DFT results

PBEsol on HSE06 geometries run on amorphous HfO₂ on an amorphous InGaZnO₄ substrate, O vacancy with added F (charge +1; 0.8 Å into the amorphous InGaZnO4 from the interface; nearest its centre are F at 0.0 Å, Zn at 2.0 Å and Ga at 2.1 Å) in a stack (remark: atoms' shifts narrowly missed their lab check; one small model of the interface; includes a wider rearrangement of the stack; atoms move off their sites) finished: initial-state Zn 2p binding-energy shift caused by the defect (one atom 2.0 Å from the defect's centre) = 0.02 eV, initial-state Ga 2p binding-energy shift caused by the defect (one atom 2.1 Å from the defect's centre) = 0.25 eV, initial-state Hf 4f binding-energy shift caused by the defect (one atom 2.3 Å from the defect's centre) = 0.27 eV, initial-state O 1s binding-energy shift caused by the defect (one atom 2.5 Å from the defect's centre) = 0.25 eV, initial-state O 1s binding-energy shift caused by the defect (one atom 2.7 Å from the defect's centre, the lower in value of 2 sorts there) = 0.17 eV, initial-state O 1s binding-energy shift caused by the defect (one atom 2.7 Å from the defect's centre, the higher in value of 2 sorts there) = 0.28 eV
PBEsol on HSE06 geometries run on amorphous Al₂O₃ on an amorphous In₃GaZn₂O₈ substrate, O vacancy (charge +2; 2.8 Å into the amorphous In3GaZn2O8 from the interface; nearest its centre are Zn at 2.2 Å, O at 2.3 Å and Ga at 2.5 Å) in a stack (remark: atoms' shifts narrowly missed their lab check; one small model of the interface; includes a wider rearrangement of the stack; atoms move off their sites) finished: initial-state Zn 2p binding-energy shift caused by the defect (one atom 2.2 Å from the defect's centre) = 0.96 eV, initial-state O 1s binding-energy shift caused by the defect (one atom 2.3 Å from the defect's centre) = 0.45 eV, initial-state Ga 2p binding-energy shift caused by the defect (one atom 2.5 Å from the defect's centre) = 0.08 eV, initial-state O 1s binding-energy shift caused by the defect (one atom 2.7 Å from the defect's centre) = -0.12 eV, initial-state O 1s binding-energy shift caused by the defect (one atom 2.8 Å from the defect's centre) = 0.51 eV, initial-state Zn 2p binding-energy shift caused by the defect (one atom 2.9 Å from the defect's centre) = -0.01 eV
PBEsol on HSE06 geometries run on amorphous Al₂O₃ on an amorphous InGaZnO₄ substrate, Si on Ga's site with added H (charge +2; 2.2 Å into the amorphous InGaZnO4 from the interface; nearest its centre are O at 1.1 Å, Zn at 1.9 Å and O at 1.9 Å) in a stack (remark: atoms' shifts narrowly missed their lab check; one small model of the interface; includes a wider rearrangement of the stack) finished: initial-state Zn 2p binding-energy shift caused by the defect (one atom 3.9 Å from the defect's centre) = 0.31 eV, initial-state Ga 2p binding-energy shift caused by the defect (one atom 4.4 Å from the defect's centre) = 0.25 eV, initial-state Ga 2p binding-energy shift caused by the defect (one atom 4.5 Å from the defect's centre) = 0.74 eV, initial-state Zn 2p binding-energy shift caused by the defect (one atom 4.6 Å from the defect's centre) = 0.43 eV